formula  space group  case  functional  remark  result
Cd4HgO5  I4/m  (001) surface, 4.7 Å film  N12  -  DOS within ~0.2 eV of E_F 0.204 states/eV per atom
AlPt2Ti(110)  P4/mmm  4.0 Å slab  r2SCAN+SOC  -  DOS within ~0.2 eV of E_F 0.722 states/eV per atom
AsPd3Se(100)  C2/m  15.3 Å slab  r2SCAN  -  DOS within ~0.2 eV of E_F 0.499 states/eV per atom
D019 SnTi3(0001)  -  9.4 Å slab  r2SCAN  -  DOS within ~0.2 eV of E_F 1.367 states/eV per atom
Co3FeGe  Cmcm  -  r2SCAN  -  DOS within ~0.2 eV of E_F 0.531 states/eV per atom; spin polarisation in the vicinity of the Fermi level -37.08 %; maximum site-projected spin moment 3.044 μB
AgInSn2  P4/mmm  -  MS-B86bl  -  DOS within ~0.2 eV of E_F 0.405 states/eV per atom; average electron speed at the Fermi level 9.640 10⁵ m/s
AuHoPb  F-43m  -  WC  -  DOS within ~0.2 eV of E_F 6.166 states/eV per atom; average electron speed at the Fermi level 0.351 10⁵ m/s; spin polarisation in the vicinity of the Fermi level -95.30 %; maximum site-projected spin moment 3.599 μB
Rh5V(010)  Cmmm  11.2 Å slab  r2SCAN+SOC  -  DOS within ~0.2 eV of E_F 0.944 states/eV per atom
Hf3Zn2(101)  P4/mmm  12.7 Å slab  r2SCAN  -  DOS within ~0.2 eV of E_F 0.754 states/eV per atom
Ge4Ru2Y3  C2/m  -  vdW-DF  -  DOS within ~0.2 eV of E_F 0.477 states/eV per atom
AsNiS(010)  Pca2_1  11.2 Å slab  r2SCAN  -  DOS within ~0.2 eV of E_F 0.567 states/eV per atom
O2Sb3Sr6  -  (101)-oriented slab, roughly 15 angstroms thick, using the ordered phase's crystallographic axes, outermost oxygen atoms replaced by nitrogen  HSE06  -  DOS within ~0.2 eV of E_F 0.650 states/eV per atom
V4Mo3  R-3m  (0001) surface, 18.6 Å film  HSE06  -  DOS within ~0.2 eV of E_F 0.731 states/eV per atom
MnTaTi  -  (110)-oriented slab, ~11 Å thick, outermost Mn replaced by Hf  PBEsol  -  DOS within ~0.2 eV of E_F 0.991 states/eV per atom
Rh8Ru  -  (100)-oriented slab, roughly 8 Å in thickness, a {110} face of the cubic parent, outermost rhodium substituted with cobalt  PBEsol  doubtful  DOS within ~0.2 eV of E_F 1.393 states/eV per atom
CaSr4Zn(110)  P4/mmm  11.1 Å slab  HSE06  doubtful  DOS within ~0.2 eV of E_F 0.925 states/eV per atom
Ag8Y3(001)  C2/m  10.9 Å slab  PBEsol  -  DOS within ~0.2 eV of E_F 0.527 states/eV per atom
S8Sn3Ta  C2/m  two-dimensional crystal, 1 ML  optPBE-vdW  -  DOS within ~0.2 eV of E_F 0.163 states/eV per atom
TaZn3(0001)  P6_3/mmc  20.0 Å slab  HSE06  doubtful  DOS within ~0.2 eV of E_F 0.338 states/eV per atom
Sc3Ir2Cu  P4/mmm  (110) surface, 4.4 Å film  BEEF-vdW  doubtful  DOS within ~0.2 eV of E_F 0.686 states/eV per atom
CoSc2Si2  P4/mbm  -  r2SCAN  -  DOS within ~0.2 eV of E_F 0.690 states/eV per atom
Ti4SiBi2  I4/mcm  (101) surface, 11.1 Å film  PBEsol  -  DOS within ~0.2 eV of E_F 1.096 states/eV per atom
InLaMgSr(110)  F-43m  8.4 Å slab  r2SCAN+rVV10  -  DOS within ~0.2 eV of E_F 0.775 states/eV per atom
AuBaMg  P4/nmm  -  OFR2  -  DOS within ~0.2 eV of E_F 0.720 states/eV per atom